Simulation summary

Calculations on holes in orthorhombic AgAsO4Sr in Cmcm with HSE06+SOC yield a (PF/τ)_max (300 K) of 21 ×10¹⁰ W/(m K² s), a (PF/τ)_max (600 K) of 47 ×10¹⁰ W/(m K² s) and a (PF/τ)_max (900 K) of 62 ×10¹⁰ W/(m K² s).

With HSE06+SOC, we obtain for holes in triclinic Ge7Si25 in P1 a (PF/τ)_max (300 K) of 8.7 ×10¹⁰ W/(m K² s), a (PF/τ)_max (600 K) of 29 ×10¹⁰ W/(m K² s) and a (PF/τ)_max (900 K) of 53 ×10¹⁰ W/(m K² s).

Calculations on holes in wurtz-stannite Cu2MgS4Si with HSE06+SOC yield a (PF/τ)_max (300 K) of 7.1 ×10¹⁰ W/(m K² s), a (PF/τ)_max (600 K) of 26 ×10¹⁰ W/(m K² s) and a (PF/τ)_max (900 K) of 42 ×10¹⁰ W/(m K² s).

Calculations on free carriers (electrons) in monoclinic Sn3O4 (tritin tetroxide) in P21/c with r²SCAN+SOC yield a (PF/τ)_max (300 K) of 7.3 ×10¹⁰ W/(m K² s), a (PF/τ)_max (600 K) of 18 ×10¹⁰ W/(m K² s) and a (PF/τ)_max (900 K) of 29 ×10¹⁰ W/(m K² s).

Calculations on free carriers (electrons) in orthorhombic Bi3NbO7 in C2221 with HSE06+SOC yield a (PF/τ)_max (300 K) of 7.5 ×10¹⁰ W/(m K² s), a (PF/τ)_max (600 K) of 18 ×10¹⁰ W/(m K² s) and a (PF/τ)_max (900 K) of 24 ×10¹⁰ W/(m K² s).

With r²SCAN+SOC, we obtain for holes in ZnMoO4 in P2/c a (PF/τ)_max (300 K) of 30 ×10¹⁰ W/(m K² s), a (PF/τ)_max (600 K) of 41 ×10¹⁰ W/(m K² s) and a (PF/τ)_max (900 K) of 43 ×10¹⁰ W/(m K² s).

Calculations on holes in HfAuIn in F-43m with r²SCAN+SOC (remark: The undoped crystal's own electrons and holes change the coefficient by 10 μV/K or more up to 10¹⁹ per cm³ at 600 K and up to 10²⁰ at 900 K, and the second set's often at heavier doping and lower temperature too. Those values, of which some even have their sign reversed, hang on the gap, and on giving electrons and holes the same relaxation time. HSE06 gives these bands a gap of 0.51 eV) yield a (PF/τ)_max (300 K) of 9.3 ×10¹⁰ W/(m K² s), a (PF/τ)_max (600 K) of 24 ×10¹⁰ W/(m K² s) and a (PF/τ)_max (900 K) of 41 ×10¹⁰ W/(m K² s).

Calculations on holes in monoclinic AgBaInSe3 in P21/m with r²SCAN+SOC (remark: The undoped crystal's own electrons and holes change the coefficient by 10 μV/K or more up to 10¹⁸ per cm³ at 900 K, and the second set's often at heavier doping and lower temperature too. Those values hang on the gap, and on giving electrons and holes the same relaxation time. r2SCAN usually makes a gap too narrow. HSE06 gives these bands a gap of 1.30 eV) yield a (PF/τ)_max (300 K) of 7.5 ×10¹⁰ W/(m K² s), a (PF/τ)_max (600 K) of 13 ×10¹⁰ W/(m K² s) and a (PF/τ)_max (900 K) of 16 ×10¹⁰ W/(m K² s).

Calculations on holes in monoclinic AsS3Si in C2/m with HSE06+SOC yield a (PF/τ)_max (300 K) of 13 ×10¹⁰ W/(m K² s), a (PF/τ)_max (600 K) of 27 ×10¹⁰ W/(m K² s) and a (PF/τ)_max (900 K) of 38 ×10¹⁰ W/(m K² s).

With HSE06, we obtain for electrons in SmNbO4 in C2/c a (PF/τ)_max (300 K) of 16 ×10¹⁰ W/(m K² s), a (PF/τ)_max (600 K) of 37 ×10¹⁰ W/(m K² s) and a (PF/τ)_max (900 K) of 47 ×10¹⁰ W/(m K² s).

With r²SCAN+U+SOC, we obtain for electrons in TiGeO3 in I4/m a (PF/τ)_max (300 K) of 5.6 ×10¹⁰ W/(m K² s), a (PF/τ)_max (600 K) of 12 ×10¹⁰ W/(m K² s) and a (PF/τ)_max (900 K) of 16 ×10¹⁰ W/(m K² s).

With HSE06+SOC, we obtain for holes in rhombohedral PbSb2Te4 in R-3m a (PF/τ)_max (300 K) of 13 ×10¹⁰ W/(m K² s), a (PF/τ)_max (600 K) of 32 ×10¹⁰ W/(m K² s) and a (PF/τ)_max (900 K) of 53 ×10¹⁰ W/(m K² s).

Calculations on holes in rhombohedral BaSiF6 (barium fluorosilicate) in R-3m with r²SCAN+SOC yield a (PF/τ)_max (300 K) of 8.2 ×10¹⁰ W/(m K² s), a (PF/τ)_max (600 K) of 18 ×10¹⁰ W/(m K² s) and a (PF/τ)_max (900 K) of 22 ×10¹⁰ W/(m K² s).

Calculations on electrons in Sr2SnTe2S2 in P21/m with r²SCAN+SOC (remark: The undoped crystal's own electrons and holes change the coefficient by 10 μV/K or more up to 10¹⁸ per cm³ at 600 K and up to 10¹⁹ at 900 K, and the second set's often at heavier doping and lower temperature too. Those values hang on the gap, and on giving electrons and holes the same relaxation time. r2SCAN usually makes a gap too narrow. HSE06 gives these bands a gap of 0.87 eV) yield a (S²σ/τ)_max at T = 900 K subject to abs(S) ≥ 100 μV/K of 35 ×10¹⁰ W/(m K² s).

With HSE06+SOC, we obtain for free carriers (electrons) in tetragonal Cd2Hg2Se5Zn in I-4m2 a (PF/τ)_max (300 K) of 1.0 ×10¹⁰ W/(m K² s), a (PF/τ)_max (600 K) of 2.8 ×10¹⁰ W/(m K² s) and a (PF/τ)_max (900 K) of 5.1 ×10¹⁰ W/(m K² s).

Calculations on electrons in ZnMoN2 in P63mc with HSE06+SOC yield a (PF/τ)_max (300 K) of 17 ×10¹⁰ W/(m K² s), a (PF/τ)_max (600 K) of 49 ×10¹⁰ W/(m K² s) and a (PF/τ)_max (900 K) of 91 ×10¹⁰ W/(m K² s).